Calculated properties

Task: estimate the r2SCAN+rVV10 result for neutral antisite Mo on the Cu sublattice in Cu2MoTe4 in I-4 (35-atom cell).
Answer: mean outward relaxation of the nearest neighbours around the defect 0.055 angstrom and max. displacement of host atoms 0.078 angstrom

Task: estimate the SOGGA11 result for Ir substituting for Ru in NbRuNiAl in I-4m2 (1 in 8).
Answer: electronic density of states near the Fermi level (within about 0.4 eV) 0.690 states/eV per atom

Task: estimate the HSE result for CdZn2O3 (100) in I-4m2 (6.6 Å film).
Answer: calculated minimum direct band gap 2.156 eV

Q: What does GGA-PBEsol give for Sc5Sb4S (110) in I4/mmm (11.4 Å film)?
A: The electronic density of states near the Fermi level (within about 0.2 eV) is 0.273 states/eV per atom.

Task: estimate the r2SCAN+rVV10 result for a Ta-for-Cd substitution in wurtz-stannite Cu2CdSiS4 (1 in 4).
Answer: substitution energy 2.57 eV

Task: estimate the r²SCAN result for a (010)-oriented film of MoPt2Si2Ge (about 9 Å thick (on the ordered crystal's own axes), with Ni for the outermost Si).
Answer: electronic density of states near the Fermi level (within about 0.2 eV) 0.850 states/eV per atom

Task: estimate the PBEsol+D3(BJ) result for the (100) surface of SrAu2SnS4 in I222 (9.7 Å film).
Answer: electron affinity (EA) 3.83 eV

Q: What does GGA-PBEsol give for a neutral Li interstitial defect in sodium fluorotitanate (Na2TiF6) in P-31m (27-atom cell, from the pure elements)?
A: The ΔE_f is -1.52 eV.